Simulation summary

Q: What does HSE06 give for Ca4SbI5 (space group C2/m)?
A: The calculated least direct gap is 2.22 eV, the calculated band gap with spin-orbit coupling is 2.10 eV and the calculated least direct gap with spin-orbit coupling is 2.16 eV.

Q: What does r2SCAN give for tetragonal Ta2WRh9 (space group P4/mmm)?
A: The states at the Fermi level per eV per atom of its element (Ta 5d) is 0.15, the states at the Fermi level per eV per atom of its element (W 5d) is 0.25 and the states at the Fermi level per eV per atom of its element (Rh 4d) is 0.52.

Q: What does r2SCAN give for orthorhombic TaNb6Pt (space group Amm2)?
A: The mean Bader basin volume (Ta) is 17.2 Å³, the mean Bader basin volume (Nb) is 16.5 Å³ and the mean Bader basin volume (Pt) is 23.2 Å³.

Task: estimate the r2SCAN result for Ti2W5 (space group R-3m).
Answer: resistivity times mean free path along worst axis 9.09 ×10⁻¹⁶ Ω m²

Q: What does r2SCAN shifted to the HSE06 gap give for tetragonal CaAgAs (space group P4/nmm)?
A: The refractive index at 589 nm (across c) is 3.57 and the refractive index at 589 nm (along c) is 4.55.

Task: estimate the r2SCAN+rVV10 result for monoclinic La6PtP2Se3 (space group C2/m).
Answer: states at the Fermi level per eV per atom of its element (La 5d) 0.79, states at the Fermi level per eV per atom of its element (La 4f) 0.088, states at the Fermi level per eV per atom of its element (Pt 5d) 0.093, states at the Fermi level per eV per atom of its element (P 3p) 0.071 and states at the Fermi level per eV per atom of its element (Se 4p) 0.069

Task: estimate the r2SCAN+rVV10 result for orthorhombic K2LaCl5 (space group Pnma).
Answer: bulk modulus 23 GPa

Task: estimate the r2SCAN result for TiCoB (space group P-62m).
Answer: permittivity at 633 nm (ε1) 11 and permittivity at 633 nm (ε2) 24

Task: estimate the HSE06 result for rhombohedral CsAtCl2 (space group R-3m).
Answer: calculated least direct gap 3.38 eV, calculated band gap with spin-orbit coupling 2.66 eV and calculated least direct gap with spin-orbit coupling 2.93 eV

Task: estimate the HSE06 result for LuGaO3 (space group P63cm).
Answer: calculated least direct gap 4.64 eV, calculated band gap with spin-orbit coupling 4.60 eV and calculated least direct gap with spin-orbit coupling 4.62 eV

Q: What does r2SCAN give for Ba2Sr3Sn4 (space group P21/c)?
A: The electrons per atom (filled shells, Ba 5p) is 6.0, the band centre from the Fermi level (filled shells, Ba 5p) is -13.82 eV, the electrons per atom (filled shells, Sn 5s) is 1.7, the band centre from the Fermi level (filled shells, Sn 5s) is -6.60 eV, the electrons per atom (filled shells, Sn 5p) is 3.8 and the band centre from the Fermi level (filled shells, Sn 5p) is -1.15 eV.

Task: estimate the r2SCAN+rVV10 result for monoclinic TlMnNbTe3 (space group P21/m).
Answer: states at the Fermi level 0.21 per eV per atom

Task: estimate the r2SCAN result for monoclinic Ti4Fe2Ga5 (space group P2/m).
Answer: log moment slope with log volume 4.04 and hydrostatic bulk modulus 114 GPa

Q: What does r2SCAN+rVV10 give for rock-salt lanthanum monosulphide (space group Fm-3m)?
A: The plasma frequency is 5.98 eV, the rms Fermi velocity is 7.71 ×10⁵ m/s and the resistivity times mean free path is 11.3 ×10⁻¹⁶ Ω m².

Task: estimate the r2SCAN result for Mg2In3Sn4 (space group C2/m).
Answer: unscreened plasma energy of free electrons 5.25 eV, least unscreened plasma energy over polarisations 3.52 eV, lowest plasmon 12.23 eV, plasmonic quality −ε1/ε2 at 633 nm 0.61, sunlight absorbed by an opaque piece 24 % and daylight through a 10 nm film 12 %

Task: estimate the r2SCAN+rVV10 result for monoclinic Ag5PuBr12 (space group C2/m).
Answer: formation energy -0.67 eV/atom

Q: What does r2SCAN give for monoclinic CrAl3 (space group C2/m)?
A: The magnetic moment is 0.00 μB/atom.

Q: What does r2SCAN give for orthorhombic Ni8Al2P (space group Immm)?
A: The mean Bader charge (Ni) is -0.47 e, the mean Bader charge (Al) is 2.00 e and the mean Bader charge (P) is -0.27 e.

Q: What does r2SCAN give for rhombohedral Zr3Fe8Zn (space group R3m)?
A: The nearest neighbours (Fe–Fe) is 2.46 Å, the nearest neighbours (Zr–Fe) is 2.83 Å and the nearest neighbours (Fe–Zn) is 2.85 Å.

Task: estimate the r2SCAN result for cubic NaHg3F8 (space group Pm-3m).
Answer: site moments (Hg) 0.10 μB and site moments (F) 0.09 μB

Task: estimate the r2SCAN+rVV10 result for tetragonal Li2GaAlTe4 (space group I-4).
Answer: volume 29.6 Å³/atom

Q: What does r2SCAN give for rhombohedral rubidium hexafluorobismuthate (space group R-3)?
A: The electron effective mass is 1.30 m_e.

Q: What does HSE06 give for orthorhombic NaY3Te4 (space group Cmmm)?
A: The calculated band gap with spin-orbit coupling is 0.00 eV.

Q: What does r2SCAN+U give for BaYFeO4 (space group Pnma)?
A: The energy above hull is 0.0 meV/atom and the density is 5.97 g/cm³.